DFT results

Task: estimate the DFT-LDA result for ZrNb3C2P2 in P3m1, #156 (with the lattice vectors of TiNb3C2P2).
Answer: electronic DOS in a window of about ±0.2 eV centered on the Fermi energy 0.237 states/eV per atom

Task: estimate the r2SCAN meta-GGA result for TaNi2 in P6/mmm, #191.
Answer: electronic DOS in a window of about ±0.2 eV centered on the Fermi energy 1.229 states/eV per atom and average Fermi velocity 3.489 10⁵ m/s

Q: What does HSEsol give for IrCu3 in P6_3/mmc, #194?
A: The electronic DOS in a window of about ±0.2 eV centered on the Fermi energy is 0.516 states/eV per atom.

Q: What does optB86b-vdW give for Hf2Pb2CGe3 in Pmm2, #25?
A: The electronic DOS in a window of about ±0.2 eV centered on the Fermi energy is 0.603 states/eV per atom.

Task: estimate the AM05 result for Ti4TaCu3 in P4/mmm, #123.
Answer: electronic DOS in a window of about ±0.2 eV centered on the Fermi energy 1.287 states/eV per atom

Task: estimate the r2SCAN meta-GGA result for Pb2CaSbBr2Cl in P4/mmm.
Answer: electronic DOS in a window of about ±0.2 eV centered on the Fermi energy 0.128 states/eV per atom

Task: estimate the MS-B86bl result for HgRhNiIn in F-43m, #216 (with the lattice vectors of MgRhNiIn).
Answer: electronic DOS in a window of about ±0.2 eV centered on the Fermi energy 0.603 states/eV per atom, average Fermi velocity 4.677 10⁵ m/s and maximum spin magnetic moment on a single atom 0.053 μ_B

Task: estimate the HISS result for RhPdZnAl in P4mm, #99 (pressure: 6 GPa).
Answer: electronic DOS in a window of about ±0.2 eV centered on the Fermi energy 0.189 states/eV per atom and average Fermi velocity 8.701 10⁵ m/s

Q: What does AM05+SOC give for YRh2B2C in I4/mmm, #139?
A: The electronic DOS in a window of about ±0.2 eV centered on the Fermi energy is 0.349 states/eV per atom.

Task: estimate the OFR2 result for Y3AgAl3Ge2 in P-62m, #189.
Answer: electronic DOS in a window of about ±0.2 eV centered on the Fermi energy 0.440 states/eV per atom

Q: What does r2SCAN meta-GGA give for RhZnSn in F-43m, #216?
A: The electronic DOS in a window of about ±0.2 eV centered on the Fermi energy is 0.480 states/eV per atom, the average Fermi velocity is 8.790 10⁵ m/s, the direction-averaged ωp is 7.510 eV and the bulk resistivity × MFP, directional mean is 8.359 10⁻¹⁶ Ω m².

Q: What does WC give for Pt6CuSb in Fm-3m, #225?
A: The electronic DOS in a window of about ±0.2 eV centered on the Fermi energy is 0.741 states/eV per atom.

Task: estimate the rSCAN result for W4ZnGeC2 in P-6m2, #187.
Answer: electronic DOS in a window of about ±0.2 eV centered on the Fermi energy 0.407 states/eV per atom

Q: What does r2SCAN meta-GGA give for RuAgZn2 in P4/mmm, #123?
A: The electronic DOS in a window of about ±0.2 eV centered on the Fermi energy is 0.367 states/eV per atom, the average Fermi velocity is 4.852 10⁵ m/s, the direction-averaged ωp is 4.638 eV, the free-carrier plasma energy in the ab plane is 4.966 eV, the c-axis Drude plasma frequency is 3.903 eV and the bulk resistivity × MFP, directional mean is 13.79 10⁻¹⁶ Ω m².

Task: estimate the r2SCAN+SOC result for ScWF6 in Fm-3m, #225.
Answer: electronic DOS in a window of about ±0.2 eV centered on the Fermi energy 0.981 states/eV per atom

Q: What does DFT-LDA give for Sc3GaO in Pm-3m?
A: The electronic DOS in a window of about ±0.2 eV centered on the Fermi energy is 0.540 states/eV per atom, the polycrystalline shear modulus in the Voigt-Reuss-Hill approximation is 78.89 GPa, the isotropic Young's modulus in the Voigt–Reuss–Hill (VRH) scheme is 195.2 GPa, the elastic stiffness c11 is 242.8 GPa, the elastic stiffness c12 is 64.57 GPa and the elastic stiffness c44 is 72.72 GPa.

Task: estimate the MS1 result for HfSb2 in I4/mmm, #139.
Answer: electronic DOS in a window of about ±0.2 eV centered on the Fermi energy 0.403 states/eV per atom and average Fermi velocity 8.673 10⁵ m/s

Task: estimate the vdW-DF-cx result for YScIn in P4/nmm, #129.
Answer: electronic DOS in a window of about ±0.2 eV centered on the Fermi energy 1.443 states/eV per atom

Task: estimate the AM05 result for Zr4GeSi in I422 (-4.5% biaxial strain in the (100) plane).
Answer: electronic DOS in a window of about ±0.2 eV centered on the Fermi energy 0.468 states/eV per atom, strain energy per atom 72.02 meV atom⁻¹ and mean biaxial stress (tension positive) -14.07 GPa

Task: estimate the vdW-DF2 result for ZrW2S6 in C2/m, #12.
Answer: electronic DOS in a window of about ±0.2 eV centered on the Fermi energy 0.333 states/eV per atom

Q: What does r2SCAN meta-GGA give for Hf2Ta2CN3 in P3m1, #156?
A: The electronic DOS in a window of about ±0.2 eV centered on the Fermi energy is 0.362 states/eV per atom.

Q: What does r2SCAN+SOC give for TiTa4 in R-3m, #166 (biaxially strained by -3.6% in the (0001) plane)?
A: The electronic DOS in a window of about ±0.2 eV centered on the Fermi energy is 1.462 states/eV per atom, the strain energy per atom is 42.77 meV atom⁻¹ and the mean biaxial stress (tension positive) is -10.96 GPa.

Task: estimate the optB88-vdW result for SrCu3Zn2 in P6/mmm, #191 (with the lattice vectors of SrRh3Zn2).
Answer: electronic DOS in a window of about ±0.2 eV centered on the Fermi energy 0.353 states/eV per atom

Q: What does r2SCAN meta-GGA give for TiMo in Cmm2, #35?
A: The electronic DOS in a window of about ±0.2 eV centered on the Fermi energy is 1.241 states/eV per atom, the direction-averaged ωp is 4.803 eV and the bulk resistivity × MFP, directional mean is 8.357 10⁻¹⁶ Ω m².